Calculated properties

- C$_{5}$FeO$_{5}$ (space group C2/c), -1% biaxial strain in the (001) plane: r2SCAN+D3(BJ) electron effective mass 3.91 m_e